DFT results

At the HSE06 level, the oxygen–boron complex (ON–BSi) in Si2N2O (disilicon dinitride oxide) [Cmc2_1] (in its lowest form at each charge) (remark: the supercell may bias an open shell's anisotropy; a charge isn't stable at this strain; not checked against measurements) shows a ΔE^f (q = +1, EF = Ev, σ ∥ [100], ε = +1%) of 58 meV.